Calculated properties

Compound & Space group & Case & Method & E$_{vac}$ − E$_{F}$ [eV] \\
\hline
fluorite-type PtGa2 & Fm-3m & (110) surface, ending in PtGa2 over PtGa2 & DFT-r2SCAN & 4.65 \\
Ca$_{4}$Mg$_{3}$Ag(001) & P4/mmm, No. 123 & Ca-terminated, with Mg, Ca, Mg, Ca and Ag beneath & DFT-r2SCAN & 2.91 \\
ScPdZn(010) & Cmcm, No. 63 & terminated by 2 Zn, with Pd beneath & DFT-r2SCAN & 4.11 \\
Mg$_{8}$Rh$_{2}$Pd(112) & C2/m, No. 12 & Mg-terminated, with Mg$_{6}$Rh$_{2}$Pd beneath & DFT-r2SCAN & 3.92 \\
ScRuGa & Imma & (101) surface, ending in Ga over Sc & DFT-r2SCAN & 4.17 \\
SrCu2Si & R-3m & (10-11) surface, ending in half a plane of Si over Cu & DFT-r2SCAN & 4.09 \\
Ga$_{2}$VO$_{4}$(001) & Imma, No. 74 & Ga-terminated, with 2 O beneath & DFT-r2SCAN & 3.49 \\
Sc$_{3}$ZrAl$_{8}$(10$\bar{1}$1) & R3m, No. 160 & terminated by half a plane of Al, with Sc, 3 Al and Zr beneath & DFT-r2SCAN & 3.91 \\